Q: What does r2SCAN meta-GGA give for GeO2 [C2/c, monoclinic]?
A: The first-neighbor distance r(Ge–O) is 1.71 Å.